Formula & Symmetry & Case & Functional & n(248 nm, HSE06) & Birefringence at 248 nm from the HSE06 band structure \\
\hline
Ga$_{4}$SiS$_{4}$ & I$\bar{4}$ & wavelength: 248 & HSE06 & 2.95 & 0.101 \\
PdO$_{2}$ & Pbcn & wavelength: 248 & HSE06 & 2.78 & 0.309 \\